| formula | space group | system | method | remark | result |
|---|---|---|---|---|---|
| Al6P3Sb2As | Pm, #6 | - | DFT (PBE) | - | volume 24 Å³ per atom |
| Ni3Ga | - | (111)-oriented slab, ca. 8 Å thick | r2SCAN meta-GGA | - | DOS within ~0.2 eV of EF 0.599 states/eV per atom; spin polarisation near the Fermi level -43.36 %; highest spin moment of any atom 0.467 Bohr magnetons |
| Fe4Co (001) | I4/mmm, #139 | film 21.4 angstroms in thickness | DFT (PBE) | - | computed VBM–CBM gap 0.0 eV |
| HfZr3O8 | I-42m, #121 | - | DFT (PBE) | - | volume 11 Å³ per atom |
| RuNi2Si6 | Immm, #71 | - | RPBE | - | DOS within ~0.2 eV of EF 0.235 states/eV per atom |
| GaAl2P3 | Imm2 | (100) surface, 5.8 Å film | DFT (PBEsol) | - | ionization energy 5.6 eV |
| InGaTeSe | - | atomically thin sheet | PET-MAD-S 1.6 (machine-learned potential) | - | average in-plane Young's modulus Y2D 52.27 N/m; ΔE_mix vs. isostructural 2D InGaSe2 and 2D InGaTe2 9.688 meV/atom |
| Co3Zn2O8 | P63mc, #186 | neutral Zn-on-Co antisite defect, relative to the pure elements, supercell of 26 atoms | r2SCAN meta-GGA | - | formation energy 1.9 eV |
| InAlN2 | P3m1, #156 | neutral Al-on-In antisite defect, relative to the pure elements, supercell of 36 atoms | DFT (PBEsol) | - | formation energy -3.2 eV |
| Hf2Au (001) | I4/mmm, #139 | film 5.9 angstroms in thickness | DFT (PBE) | - | E_surf 2.7 J/m² |
| Ni2GeSi | P21/m | (010) surface, 6.9 Å film | SevenNet-0 (machine-learned potential) | - | E_surf 1.3 J/m² |
| LaAu (010) | Cmcm, #63 | film 22.7 angstroms in thickness | DFT-LDA | doubtful: it includes the strain energy of another functional's geometry | E_surf 0.9 J/m² |